Computed values

Compound	Symmetry	System	Method	Remark	Result
P6_3mc GaN with a substitutional Mg_Ga concentration of 6.1×10²⁰ cm⁻³ (1.39% of Ga sites)	-	periodic array of neutral dopants, at the undoped r2SCAN lattice, no spin-orbit coupling	LAK on r2SCAN geometries	not checked against measurements	number of free holes per dopant 1
gaseous Mg(iPr)	-	name: isopropylmagnesium	ωB97M-V//ωB97X-D3(BJ)	not checked against measurements	adiabatic ionization energy 6.27 eV
3C-SiC	F-43m	N migration by the vacancy mechanism, path: the lowest for long-range travel, on Si's site, paired with a vacancy of Si, charge -1	HSE06 hybrid DFT	not checked against measurements	migration barrier 6.16 eV
dissociative ionization of gaseous AsI by electron impact to form As⁺ + I + 2 e⁻	-	-	CCSD(T)//ωB97X-D3(BJ)	not checked against measurements; an atom's spin-orbit lowering may be too small	thermochemical threshold energy at 0 K 11.71 eV
vacuum-separated ZrO2 (111) slab containing 5 cation planes and constructed from the non-centrosymmetric orthorhombic structure (space group Pca2_1)	-	polar axis c, with 1 × (O replaced by 2 Cl) on each face per 46 Å² cell	r2SCAN+rVV10	not checked against measurements	energy of the crystal that it was cut from relative to the bulk monoclinic (P21/c) phase 34.8 meV per cation
elementary step SiBr3I* + * → SiBr3* + I* on TaSi2(10-12) with Si termination	-	-	harmonic transition-state theory on r2SCAN+rVV10//rev-vdW-DF2	the same calculation in rev-vdW-DF2 missed its lab check on barriers; the surface itself rearranges	log10 of the backward rate constant in s⁻¹ (300 °C, per site at unit coverages) -3.3
tin-oxo resist model compound Sn(OH)3-OSn(OH)2CH3 undergoing Sn–O cleavage by HCl in aqueous medium	-	3 further explicit waters, etchant at 1 mol/L, its parts already together, a path on which the metal first binds the new group	B3LYP-D4/C-PCM	this method missed its lab check; the metal has fewer neighbors than in many solids, so may react far more easily than its film; the metal may hold too few waters; ωB97M-V's barriers on metals are below measured ones; forms with a further bridge, which can be much lower, were left out	Gibbs energy rise at 25 °C (between the two points that set ωB97M-V's barrier) 32.1 kJ/mol
an extra C atom in amorphous WSi2	-	in one cell, at the most stable site, with nearby atoms Si 1.87, Si 1.93, Si 1.98, Si 1.99, Si 1.99 Å away, without zero-point energy	RPBE on rescaled r2SCAN geometries	not checked against measurements; a learned potential made the glass	solution energy at the most stable site (per atom, from diamond) 0.69 eV
transition-state structure for vapor-phase formation of MoO2(OSiH2OSiH2OSiH2OSiH2Br)Br from MoO2Br2 and cyclo-(OSiH2OSiH2OSiH2OSiH2)	-	singlet path; second reactant: a molecular model of a siloxane ring of four Si; surface modeled: silica	ωB97X-D3(BJ)	-	Mo-Br distance (breaking bond) 2.63 Å; Mo-Br Mayer bond order (breaking bond) 0.60; Si-O distance (breaking bond) 1.92 Å; Si-O Mayer bond order (breaking bond) 0.56; Mo-O distance (forming bond) 2.05 Å; Mo-O Mayer bond order (forming bond) 0.43
wurtzite ZnO with Na on 4.17% of the cation sites and B on 4.17% of the cation sites	-	stress-free, one quasi-random Zn44Na2B2O48 cell	HSE06 hybrid DFT	not checked against measurements	lattice constant a 3.226 Å; lattice constant c 5.193 Å
Nb/N co-substituted polar orthorhombic Hf0.5Zr0.5O2, Nb at 12.5% of the cation sublattice and N at 6.25% of the anion sublattice	-	stress-free, one quasi-random Hf14Zr14Nb4O60N4 cell	r2SCAN+rVV10	not checked against measurements	Hill bulk modulus 219 GPa; Hill shear modulus 114 GPa
HfO2	Pca2_1, orthorhombic	H interstitial defect (H_i), in the lowest form on its migration path	HSE06 hybrid DFT	not checked against measurements	lowest principal value of the elastic dipole (positive if it expands the crystal) (charge -1, Fermi level at the valence band top) -1.0 eV; middle principal value of the elastic dipole (positive if it expands the crystal) (charge -1, Fermi level at the valence band top) 6.5 eV; highest principal value of the elastic dipole (positive if it expands the crystal) (charge -1, Fermi level at the valence band top) 8.8 eV
the reaction NH3* → NH2* + H* on Mo(110) precovered with 10.7 F per nm²	-	1.12 nm² cell	rev-vdW-DF2	the layer has a lower arrangement that the search missed; the barrier may be too high, as the path starts above the reactants' lowest state	N-H distance in the transition state (breaking bond) 1.35 Å; magnitude of the transition state's imaginary frequency (rigid slab) 1282 cm-1; net Bader charge on the adsorbate in the transition state -0.20 e; zero-point correction to the forward barrier -0.18 eV
B-Ta2O5	-	Al interstitial defect (Al_i), with the pure elements as reservoirs	r2SCAN with HSE06 band edges	a lower state may be missing; not checked against measurements	formation energy with Fermi level in mid gap -5.62 eV; most stable charge with Fermi level in mid gap 3 e
wet-chemical Si-Si bond oxidation by aqueous peracetic acid in a Si(OH)F2-SiH3 cluster representing silicon	-	3 further explicit waters, etchant at 1 mol/L, multistep oxidation	PBE0-D3(BJ)/SMD//B3LYP-D4	this method missed its lab check	Gibbs energy of the reactant complex relative to the separated reactants (25 °C) 16.3 kJ/mol; Gibbs energy of the first transition state relative to the separated reactants (Si-O forms and H transfer, 25 °C) 44.0 kJ/mol; Gibbs energy of the intermediate relative to the separated reactants (adduct, 25 °C) 37.8 kJ/mol; Gibbs energy of the second transition state relative to the separated reactants (Si-O forms, Si-Si breaks and O-O breaks, 25 °C) 41.4 kJ/mol; Gibbs energy of the product complex relative to the separated reactants (25 °C) -507.6 kJ/mol
capacitor at V = 0 (film: wurtzite Al0.75Y0.25N (0001), both electrodes: NbN (111) with N termination)	-	8 cation planes thick, ordered alloy with zigzag chains of the rarer cation, rock-salt NbN strained to fit the film, abrupt single-domain model	r2SCAN+rVV10	not checked against measurements	mean out-of-plane polar cation-anion offset in the bulk 0.57 Å